Simulation summary

formula & space group & functional & remark & total-energy difference E − E_Amm2 [meV/atom] \\
\hline
nickel monoaluminide & R$\bar{3}$m, No. 166 & r2SCAN meta-GGA & doubtful: it includes the strain energy of another functional's geometry & 59.98 \\